Compound & System & Method & Remark & Total energy difference with respect to the Pca2_1 ferroelectric film [meV per formula unit] \\
\hline
polar orthorhombic (Pca21) Hf0.5Zr0.5O2 with Si on 6.25% of the cation sites & clamped to the polar phase's (111) plane at -2% biaxial strain, in its own lowest orientation, one quasi-random Hf15Zr15Si2O64 cell & PBEsol & not checked against measurements & 0.0 \\
Al-doped Pbcn HfO2 (6.25 cat.% Al) with compensating O vacancies on 1.56% of O sites & -3% biaxial strain relative to the polar phase's (001) plane, lowest-energy orientation for this phase, one Hf30Al2O63 SQS cell & HSE06 on r2SCAN+rVV10 geometries & not checked against measurements & -83.8 \\
Ce-doped monoclinic Hf0.5Zr0.5O2 (P21/c) with 6.25% of cation sites substituted & +1% biaxial strain relative to the polar phase's (001) plane, lowest-energy orientation for this phase, one Hf15Zr15Ce2O64 SQS cell & r2SCAN+rVV10 & not checked against measurements & -23.3 \\
polar orthorhombic (Pca21) ZrO2 with Al on 6.25% of the cation sites and compensating vacancies on 1.56% of the O sites & clamped to the polar phase's (111) plane at +1% biaxial strain, in its own lowest orientation, one quasi-random Zr30Al2O63 cell & HSE06 on r2SCAN+rVV10 geometries & not checked against measurements & 0.0 \\
gadolinium-doped tetragonal Hf0.5Zr0.5O2 (space group P42/nmc) with Gd on 6.25% of its cation sites and compensating vacancies on 1.56% of its O sites & -2% biaxial strain relative to the polar phase's (111) plane, lowest-energy orientation for this phase, one Hf15Zr15Gd2O63 SQS cell & LDA & the same calculation in r2SCAN+rVV10 missed its lab check; the tetragonal cell is distorted, and is tetragonal only on average & -15.1 \\
polar Pca2₁ phase of HfO2 with 6.25 cat.% Si & +1% biaxial strain relative to the polar phase's (111) plane, lowest-energy orientation for this phase, one Hf30Si2O64 SQS cell & HSE06 on r2SCAN+rVV10 geometries & not checked against measurements & 0.0 \\
monoclinic (P21/c) Hf0.5Zr0.5O2 with Al on 6.25% of the cation sites and compensating vacancies on 1.56% of the O sites & clamped to the polar phase's (001) plane at -1% biaxial strain, in its own lowest orientation, one quasi-random Hf15Zr15Al2O63 cell & HSE06 on r2SCAN+rVV10 geometries & not checked against measurements & -46.2 \\
Hf0.5Zr0.5O2 with the monoclinic P21/c structure, Y acceptors on 6.25% of the cation sublattice, O-site vacancies (1.56%) providing charge compensation & +2% biaxial strain relative to the polar phase's (001) plane, lowest-energy orientation for this phase, one Hf15Zr15Y2O63 SQS cell & HSE06 on r2SCAN+rVV10 geometries & not checked against measurements & -88.4 \\